Within r2SCAN+U+rVV10, Br$_5$CuKMn in C2/c, No. 15 is found to have an EFG tensor eigenvalue V$_{zz}$ for K of 1.57 ×10²¹ V/m², a quadrupole asymmetry parameter for potassium of 0.09, a K quadrupolar coupling magnitude of 2.29 MHz, a frequency of the uppermost K NQR line of 1.15 MHz, an EFG tensor eigenvalue V$_{zz}$ for Cu of -12.5 ×10²¹ V/m² and a quadrupole asymmetry parameter for copper of 0.01. Within r2SCAN+rVV10, Rb2KYCl6 in P21/c is found to have a mean Bader basin volume V$_{Bader}$ of Rb of 28.8 Å3, a mean Bader basin volume V$_{Bader}$ of K of 20.4 Å3, a mean Bader basin volume V$_{Bader}$ of Y of 13.8 Å3 and a mean Bader basin volume V$_{Bader}$ of Cl of 36.8 Å3.